Ru (space group P63/mmc), Cl-H pair (Cl off-centre on a vacant Ru site and interstitial H), 96-site supercell, 2.37 Å apart, sharing no host neighbours, Cl beside 3 Ru, H beside 5 Ru / r²SCAN / minimum H-Ru distance 1.91 angstrom